Simulation summary

amorphous InGaZnO4 (cooled at 270 K/ps), In atom (bonded to 6 O at 2.05 to 2.50 Å), defect-free, quenched sample 2 / LAK on r²SCAN geometries (remark: such values missed their lab check, which had only other elements; a learned potential made the glass) / ¹¹⁵In NQCC (C_Q) 206 MHz